Computed values

| compound | symmetry | theory | softest optical mode frequency at q = 0 (negative if unstable) [1/cm] |
|---|---|---|---|
| hcp Re | P6_3/mmc, no. 194 | DFT-r2SCAN | 24.04 |